compound  space group  system  functional  remark  result
Sc9Al3N2  P-3m1  -  mBEEF  doubtful: it includes the strain energy of another functional's geometry  energy of formation -0.9 eV per atom
Zr2Pt2Se7Te  P3m1  +2.4% shear deformation between [1-100] and [11-20]  HSE06+D3(BJ)  -  calculated band gap 0.0 eV
BaIn2O4  R-3m  +3.6% shear deformation between [1-100] and [11-20]  r²SCAN+D3(BJ)  -  energy relative to the unstrained cell 1.165 meV/atom; shear stress 0.606 GPa
Au2Sn3Pb  Pn-3m  -  LDA (VWN)  -  calculated band gap 0.0 eV
NaHg2GaSe3S  Cm  lattice parameters set to AgHg2GaSe3S values  evGW0@r²SCAN  -  calculated band gap 1.4 eV
CaAu2GeS2Se2  C2  (100) in-plane biaxial strain of -2.4%  r²SCAN+D3(BJ)  -  volume 24 Å³ per atom
Ru2Ge3  R-3c  +1% biaxial strain in the (10-10) plane, other dimensions held  r²SCAN  -  energy relative to the unstrained cell 3.553 meV/atom; mean in-plane stress, positive in tension 3.548 GPa
C6H8N2O2  P21/c  at 4.5 gigapascals  rVV10  -  lowest optical phonon at the zone centre (negative if imaginary) 70.42 cm⁻¹
SrRuSe3  Pnma  -  r²SCAN  -  volume 22 Å³ per atom
In3Bi6SbAs2  C2/m  -  vdW-DF2  -  density of states within about 0.4 eV of the Fermi level 0.705 states/eV per atom
ScNiBi2  P4/nmm  at 2 gigapascals  r²SCAN  -  lattice constant a 4.425 Å; lattice constant c 8.886 Å; density 9.954 g/cm³; mean distance to the nearest neighbour 2.830 Å; shortest distance from Ni to its first shell of neighbours 2.617 Å; longest distance from Ni to its first shell of neighbours 3.129 Å
Pd2AgSb  P4/mmm  -  r²SCAN  -  energy of formation -0.2 eV per atom
cubic TiAl3  -  (001) in-plane biaxial strain of +1.5%  HSE  -  density of states within about 0.2 eV of the Fermi level 0.461 states/eV per atom; mean Fermi velocity 6.448 10⁵ m/s
ordered Si0.5Ge0.5C  P3m1  at 2 gigapascals  GFN1-xTB (tight binding)  -  volume 12 Å³ per atom
Sr2Ca2AsBiO  I4mm  +1.5% biaxial strain in the (110) plane  r²SCAN  -  median energy of the optical transitions 4.035 eV; energy relative to the unstrained cell 3.909 meV/atom; mean in-plane stress, positive in tension 1.597 GPa
LuCuSSe  C2/m  lattice parameters set to ScCuSSe values  r²SCAN  -  mean distance to the nearest neighbour 2.396 Å; mean distance from the Lu site to its 9 nearest neighbours 2.847 Å